formula & symmetry & case & functional & result \\
\hline
MnCo$_{7}$ & No. 35 & [100] axis strained uniaxially by +1% & GGA-PBE & unit-cell edge length a 5.017 Å; b lattice parameter 8.189 Å; c lattice constant 4.318 Å; crystallographic density D$_{x}$ 8.752 g/cm³; mean nearest-neighbour distance 2.466 Å; d$_{min}$(Mn–first shell) 2.483 Å \\
Ga$_{3}$As$_{2}$Sb & No. 156 & at the lattice parameters of In$_{3}$As$_{2}$Sb & GGA-PBEsol & c$_{33}$ 57.45 GPa; c$_{44}$ 24.47 GPa; Poisson's ratio (Voigt–Reuss–Hill average) 0.034; aggregate compressional wave velocity V$_{P}$ 3.456 km s⁻¹; S-wave velocity of the polycrystalline material 2.400 km s⁻¹; elastic Debye temperature θ$_{D}$ 249.0 K \\
MnNi$_{2}$Zn & No. 47 & - & GGA-PBEsol & density of electronic states g(E) within roughly 0.2 eV on either side of the Fermi level 0.418 states/eV per atom; average Fermi velocity 4.686 10⁵ m/s; spin polarization near the Fermi level 6.57 %; max. atomic spin moment m$_{s}$ 3.559 μB \\
Ti$_{2}$S$_{3}$Se & No. 156 & ε$_{biax}$ = +1.5% in the (0001) plane, all other strains zero & rev-vdW-DF2 & mean nearest-neighbour distance 2.452 Å; d$_{min}$(Ti–first shell) 2.410 Å; maximum distance from Ti to its first-shell neighbors 2.575 Å \\
Hg6TeS2Se3 & C2 & - & PET-OMAD-S (machine-learned potential) & mean atomic volume 28.5 Å³/atom \\
Hf$_{4}$CN$_{2}$ & No. 119 & (100) biaxial strain, ε = -1.6% & GGA-PBEsol & density of electronic states g(E) within roughly 0.2 eV on either side of the Fermi level 0.517 states/eV per atom; half-trace of the in-plane stress tensor (compression negative) -7.199 GPa \\
LiBiHf$_{2}$O$_{6}$ & No. 121 & under an applied pressure of 8 GPa & GGA-PBE & electron effective mass 0.43 m_e \\
diantimony trisulfide & - & atomically thin sheet, biaxially strained in plane by -1.5% & GGA-PBEsol & theoretical band gap 1.19 eV \\